Simulation summary

CCSD(T) with measured sublimation enthalpies run on reaction Ru(acac)2(CO)2(g) + 11 CH3CH2OH(g) → Ru(s) + 11 CH3CHO(g) + 6 C2H4(g) + 6 H2O(g), acac: acetylacetonate finished: reaction enthalpy at 298 K = 7.50 eV
r2SCAN+rVV10//rev-vdW-DF2 run on reaction H2* → 2 H* on Al-terminated γ-TiAl(110) precovered with 10.2 CH3 per nm², 1.37 nm² surface supercell (remark: not checked against measurements; the surface itself rearranges; the layer rearranges into a lower form than its reference; the layer has a lower arrangement that the search missed; may include a further rebuilding of the surface; the slab's lower magnetic state isn't used) finished: reaction energy (each species adsorbed separately) = -1.68 eV
r2SCAN+rVV10 run on amorphous MgSiO3 network, reaction Mg-O + NH3 → Mg-NH2 + H-O of one molecule with one Mg-O bond, at one 1.88 Å bond picked for a low product, with the attacked Mg bonded to 4 O, and the leaving O to 1 Si and 2 Mg at angles of 118° and 119° to the bond, before the molecule comes (remark: a learned potential made the glass) finished: Bader charge of the attacked Mg = 1.68 e, Bader charge of the leaving O = -1.63 e
PBEsol ΔSCF on r2SCAN+rVV10 geometries run on aminated m-HfO2(001) surface with bridging NH2 and bridging OH coverages of 3.8 and 3.8 nm⁻², respectively, C atom (bonded to H, O and 2 C) of intact adsorbed iPrOH, θ = 0.95 nm⁻² (remark: not checked against measurements; the surface is metastable, as it has a lower form) finished: core-level C 1s binding-energy shift (relative to C bonded to H, O and 2 C in gaseous iPrOH) = -0.60 eV
r2SCAN+rVV10 run on amorphous Hf2Si2O5N2 network, reaction Si-N + HBr → Si-Br + H-N of one molecule with one Si-N bond, at one 1.78 Å bond picked for a low product and as typical, with the attacked Si bonded to 3 O and 1 N, and the leaving N to 3 Si at angles of 116° and 120° to the bond (remark: a learned potential made the glass; the molecule falls apart with next to no barrier) finished: theoretical gap of the cell at Γ (in the product) = 3.18 eV
DFT (r2SCAN) run on wurtzite GaN, complex of a Be-on-Ga substitution and a Sc-on-Ga substitution, charge 0, Cs symmetry, local vibrational mode: the 4th highest of 5, in a phonon gap finished: share of the mode's kinetic energy (on the defect's Be) = 0.37, share of the mode's kinetic energy (on an N 1.70 Å from the defect's Be) = 0.16, share of the mode's kinetic energy (on an N 1.67 Å from the defect's Be) = 0.11, share of the mode's kinetic energy (on an N 1.71 Å from the defect's Be) = 0.09, share of the mode's kinetic energy (on a nearby Sc) = 0.07, share of the mode's kinetic energy (on a nearby N) = 0.04
rev-vdW-DF2//r2SCAN+rVV10 run on H-passivated Ge(100)-(2×1), each dimer atom bonded to one H, reaction Ge-H* + Ti(OiPr)4 → Ge-OiPr* + TiH(OiPr)3 (ligand's swap with surface hydrogen), surface cell area 1.28 nm² (remark: not checked against measurements) finished: adsorption energy before reaction (negative if bound) = -0.72 eV, reaction energy (from the separated reactants to the separated products) = 1.25 eV, reaction energy (from the separated reactants to the separated products, at the best site found) = 1.15 eV, reaction energy (from the separated reactants to the adsorbed products, before desorption) = 0.46 eV, desorption energy of the gaseous product = 0.79 eV
LAK on r2SCAN geometries run on amorphous 2:3:1 indium-gallium-zinc oxide, O atom (bonded to 3 In; 2.86 Å from the defect) at an O vacancy holding one H (charge +1; as H on metal; the missing O was bonded to 2 In, 1 Ga and 1 Zn; nearest metals Ga at 2.1 Å, In at 2.2 Å, Zn at 2.3 Å, In at 2.9 Å and Ga at 3.5 Å) (remark: such values missed their lab check; a learned potential made the glass) finished: quadrupole coupling C_Q of ¹⁷O = 4.61 MHz
LC-ωPBE-D3(BJ)/SMD//B3LYP-D4 run on aqueous cleavage of the Si-O bond of Si(SiH3)3-OH (a cluster model of silicon) by water (helped by H3PO4), reactants plus 3 explicit H2O, etchant conc. 1 M, direct non-adduct route (remark: this method missed its lab check) finished: Gibbs energy of the reactant complex relative to the separated reactants (25 °C) = 14.0 kJ/mol, Gibbs energy of the transition state relative to the separated reactants (Si-O forms, Si-O breaks and 2 H transfers, 25 °C) = 70.4 kJ/mol, Gibbs energy of the product complex relative to the separated reactants (25 °C) = 16.5 kJ/mol
HISS run on bixbyite In2O3 (Ia-3, #206), As-on-O substitution, net magnetization 1 μB (q = +2), 0 μB (q = +1) (remark: it has rearranged away from the named sites; one charge is never the lowest (negative U); the host also self-traps holes; such values missed their lab check) finished: vertical emission energy if radiative (hole capture at charge +1) = 1.11 eV, vertical photoionization energy (hole release from charge +2) = 2.89 eV
HSE06 ΔSCF on r2SCAN geometries run on 2H-MoS2, complex of a F-on-S substitution and a Nb-on-Mo substitution, 2H polytype, at the measured lattice, charge 0, atom: S with 2 Mo at 2.41 to 2.42 Å and 1 Nb at 2.43 Å, 2.4 Å from the defect (remark: such values missed their lab check, which had only other elements) finished: core-level S 2p binding-energy shift (relative to the perfect crystal) = -0.24 eV
r2SCAN-D4/SMD//B3LYP-D4 run on aqueous cleavage of the Si-N bond of Si(OPO(OH)2)(OH)2-NHSiH3 (a cluster model of nitride in phosphoric acid) by H3PO4 with H3O⁺, reactants plus 3 explicit H2O, preformed etchant complex conc. 1 M, associative mechanism (remark: this method missed its lab check) finished: Gibbs energy of the reactant complex relative to the separated reactants (25 °C) = -10.8 kJ/mol, Gibbs energy of the first transition state relative to the separated reactants (Si-O forms and H transfer, 25 °C) = 3.5 kJ/mol, Gibbs energy of the intermediate relative to the separated reactants (adduct, 25 °C) = -24.3 kJ/mol, Gibbs energy of the second transition state relative to the separated reactants (Si-N breaks, 25 °C) = 1.2 kJ/mol, Gibbs energy of the product complex relative to the separated reactants (25 °C) = -82.0 kJ/mol
transition-state theory on r2SCAN+rVV10 run on (101) face of α-cristobalite (SiO2) bearing 4.9 single silanols (≡Si–OH) per square nanometre, reaction O-BCl2* + H2 → O-BHCl* + HCl (co-reactant's ligand exchange; following O-H* + BCl3 → O-BCl2* + HCl; the grafted B is bonded to one O of the surface), 1.63 nm² surface cell (remark: this method missed its lab check on barriers) finished: log10 of the rate of crossing the barrier in s⁻¹ (from the gas at 1 Torr, per free site, 100 °C) = -17.5, log10 of the rate of crossing the barrier in s⁻¹ (from the gas at 1 Torr, per free site, 200 °C) = -13.0, log10 of the rate of crossing the barrier in s⁻¹ (from the gas at 1 Torr, per free site, 300 °C) = -10.1, log10 of the rate of crossing the barrier in s⁻¹ (from the gas at 1 Torr, per free site, 400 °C) = -8.0
LDA on r2SCAN+rVV10 geometries run on a shorted capacitor of polar (Pca21) ZrO2 (111) between Ru(0001) electrodes, 6 cation planes thick, hcp Ru strained to fit the film, abrupt single-domain model, polarization counted from cubic fluorite, with 1 O added for each outermost cation at its top interface, polarized away from the top interface (remark: not checked against measurements; includes any change in the interface's reconstruction) finished: energy change from the stoichiometric interface (relative to O2 at 0 K, uncorrected) = -2.63 eV per O added
r2SCAN-D4//ωB97X-D3(BJ) run on the gas-phase dissociative ionization e⁻ + YCl2(OtBu) → YCl(OtBu) + Cl⁺ + 2 e⁻ (remark: not checked against measurements) finished: thermochemical threshold energy at 0 K = 18.31 eV
hybrid DFT (HSE06) run on BN (F-43m, #216), Ti-on-B substitution, lowest-energy configuration for each charge state (remark: not checked against measurements) finished: change in formation energy at a hydrostatic volume change of -1.5% (charge -1, Fermi level at the valence band top) = 508 meV, change in formation energy at a hydrostatic volume change of +1.5% (charge -1, Fermi level at the valence band top) = -498 meV, change in formation energy at -2% biaxial strain in the (001) plane (charge -1, Fermi level at the valence band top) = 927 meV, change in formation energy at +2% biaxial strain in the (001) plane (charge -1, Fermi level at the valence band top) = -1236 meV, change in formation energy at -1% strain under uniaxial stress along [110] (charge -1, Fermi level at the valence band top) = 202 meV, change in formation energy at +1% strain under uniaxial stress along [110] (charge -1, Fermi level at the valence band top) = -319 meV
DD-PBE0 on HSE06 geometries run on wurtzite AlN (P63mc), vanadium (V, which isn't a vacancy) on Al's site, charge +1, spin 1/2, about Cs symmetry, nucleus: N with 1 V at 1.87 Å and 3 Al at 1.92 to 1.96 Å, 1.87 Å from the atom with the most spin (remark: sensitive to the k-mesh) finished: isotropic ¹⁴N hyperfine coupling a = -4.11 MHz, axial ¹⁴N hyperfine coupling b (A∥ = a + 2b) = 1.12 MHz, quadrupole coupling eQVzz/h of ¹⁴N = 0.36 MHz, net spin on the atom (in its Voronoi cell) = -0.010 electrons
r2SCAN+rVV10 run on dimer-reconstructed Si0.5Ge0.5(100) bearing OH on Si and H on Ge in all dimers, in an alternating left-right pattern along the row, surface O atom (bonded to Si, and to Si of the adsorbate; level with the adsorbate-free surface's top heavy atom) beside the adsorbed product of the step O-H* + SiH3(NiPr2) → O-SiH3* + HNiPr2, θ = 0.82 nm⁻² (remark: one random arrangement of the alloy; the product may have lower forms) finished: bond length O-Si = 1.65 Å, bond length O-Si (to the adsorbate) = 1.64 Å
r2SCAN+rVV10 run on H-free amorphous silicon oxycarbide with 9 at.% C (Si42C10O64 model), reaction Si-C + HCl → Si-Cl + H-C of one molecule with one Si-C bond, one site selected for low TS energy, d(Si–C) = 1.97 Å, attacked Si with 2 O and 2 C neighbors, leaving C with 4 Si, ∠Si–C–Si = 84°, 104°, 129° from the attacked bond (remark: this method missed its lab check on reaction energies; the glass is a bond-switching model) finished: reaction energy (from the free gas and the empty glass, negative if favourable) = 0.26 eV
HSE06 on r2SCAN+rVV10 geometries run on Pca2₁ ZrO2, (101)-oriented film under +2% epitaxial (biaxial) strain, coherent switching in which polar and spacer layers interchange (remark: not checked against measurements) finished: switching barrier = 24.0 meV per formula unit
rev-vdW-DF2 run on solid V2(C8H6)(C5H5)2 (C8H6 has SMILES C1=CC2=CC=CC2=C1), molecular crystal, space group P21/c, 4 formula units per primitive cell (remark: the crystal's bond lengths may be wrong, to judge by measurements) finished: mean V-C bond length = 2.263 Å, shortest intermolecular C-H contact = 2.56 Å, shortest intermolecular H-H contact = 2.20 Å, shortest intermolecular C-C contact = 3.43 Å, shortest intermolecular V-C contact = 4.22 Å
LAK on r2SCAN geometries run on amorphous In-Ga oxide (In:Ga = 1:5), O atom (bonded to 3 Ga; 2.79 Å from the defect) at an O vacancy (charge +2; the missing O was bonded to 4 Ga; nearest metals Ga at 2.2 Å, Ga at 2.3 Å, Ga at 3.1 Å, Ga at 3.1 Å and Ga at 3.1 Å) (remark: such values missed their lab check; a learned potential made the glass; includes a lasting rearrangement of the glass) finished: quadrupole coupling C_Q of ¹⁷O = 6.28 MHz
rev-vdW-DF2 run on *SiClI3 → *SiI3 + *Cl on the Co/Si-terminated CoSi2(110) facet (remark: a lower path, on which other bonds change too, may exist) finished: Cl-Si distance in the transition state (breaking bond) = 2.40 Å, magnitude of the transition state's imaginary frequency (rigid slab) = 149 cm-1, net Bader charge on the adsorbate in the transition state = -0.39 e, zero-point correction to the forward barrier = -0.03 eV
DFT (r2SCAN) run on MgZnO2 (Pmc21) with 12.5% of the Zn sites occupied by Hf (2.6×10²¹ cm⁻³), non-SOC calculation, ordered alloy host at its undoped r2SCAN lattice constants, periodic neutral impurity array (remark: not checked against measurements; the host is distorted throughout the cell; one dopant per cell can't show mixed charge states) finished: number of free carriers per dopant in the host's bands = 0.00
ωB97M-V//ωB97X-D3(BJ) run on product complex of the gas-phase protolysis Ti(N(CH3)2)2Cl2 + HI → Ti(N(CH3)2)Cl2I + HN(CH3)2, singlet state (remark: not checked against measurements) finished: enthalpy at 298 K relative to the separated reactants = -110.5 kJ/mol
r2SCAN+rVV10//rev-vdW-DF2 run on surface reaction Si2H6(ads) → SiH3SiH2(ads) + H(ads) on Co/Si-terminated CoSi(100) with 13.7 Si adatoms per nm², 1.17 nm² surface supercell (remark: the same calculation in rev-vdW-DF2 missed its lab check on clean surfaces' barriers; the slab's lower magnetic state isn't used) finished: activation barrier from the adsorbed reactant = 0.50 eV, reverse activation barrier from the separately adsorbed products = 1.62 eV, energy of the transition state relative to the gas-phase reactant = 0.10 eV
ωB97X-D3(BJ) run on activated complex through which BBr3 and Al(CH3)2Cl exchange ligands in the gas phase to form BBr2Cl and Al(CH3)2Br, elementary reaction 1 of 2 in the spin-singlet route finished: magnitude of the imaginary frequency = 131 cm-1, total Hirshfeld charge on the first reactant's atoms = 0.12 e
r2SCAN-D4//ωB97X-D3(BJ) run on the gas-phase dissociative electron attachment e⁻ + Si(OMe)3(dmae) → Si(OMe)2(dmae) + OCH3⁻, dmae: 2-dimethylaminoethoxo (remark: not checked against measurements) finished: thermochemical threshold energy at 0 K = 3.36 eV
r2SCAN+rVV10 run on reconstructed clean β-Si3N4(0001) surface after adsorption of 18.7 H/nm², surface unit cell of 1.50 nm² (remark: a rebuilt layer, which a real surface needn't reach) finished: mean Bader charge before the modification (lifted surface Si bonded to 3 H of the added atoms) = 3.11 e, mean Bader charge after the modification (lifted surface Si bonded to 3 H of the added atoms) = 2.91 e, mean length of the intact back bonds to N before the modification (lifted surface Si bonded to 3 H of the added atoms) = 1.745 Å, mean length of the intact back bonds to N after the modification (lifted surface Si bonded to 3 H of the added atoms) = 1.720 Å
BEEF-vdW on rescaled rev-vdW-DF2 geometries run on Si/Ti-terminated Ti5Si3(0001) with one Ti atom 5.1 Å below the surface replaced by Mg (remark: the same calculation in rev-vdW-DF2 missed its lab check on pure metals) finished: substitution energy (Mg taken from solid Mg, Ti returned to solid Ti) = 1.39 eV
a mean-field microkinetic model on r2SCAN+rVV10//rev-vdW-DF2 (worse than guessing on published processes) run on thermal ALD of Rh on the Rh(211) surface from cyclopentadienylrhodium dicarbonyl and O2, doses: 10 Pa for 2 s then 100 Pa for 10 s, with 5 s purges (remark: this model missed its lab check; every site acts as a step edge in the model; the precursor already loosens a ligand as it lands; the model has no sink for the precursor's carbon, so any that stays limits growth; crowding rests on a rough rule; saturation is unsure, as dense layers rebuild the surface; the slab's lower magnetic state isn't used; no growth of Rh, with solid Rh2O3 favoured; that may be false, as this functional puts deposition too far uphill) finished: net Rh growth per cycle (100 °C) = 0.00 atoms/nm²
r2SCAN on r2SCAN+rVV10 geometries run on amorphous CaMgSi2O6 network, reaction Ca-O + H2 → Ca-H + H-O of one molecule with one Ca-O bond, at one 2.24 Å bond picked for a low transition state, with the attacked Ca bonded to 5 O, and the leaving O to 1 Si, 1 Mg and 1 Ca at angles of 99° and 107° to the bond (remark: the same calculation in r2SCAN+rVV10 missed its lab check on reaction energies; a learned potential made the glass; other bonds change too; the search is unsure in glasses with a metal; the attacked bond doesn't fully break) finished: reaction energy (from the free gas and the empty glass, negative if favourable) = 0.89 eV